Simulation summary

PET-MAD-S 1.6 (machine-learned potential) gives wurtzite-derived ZnSiN₂ (biaxial ε∥ = +1%, (010) plane) an elastic strain energy of 2.666 meV/atom and a mean in-plane stress σ∥ (positive = tensile) of 4.054 GPa.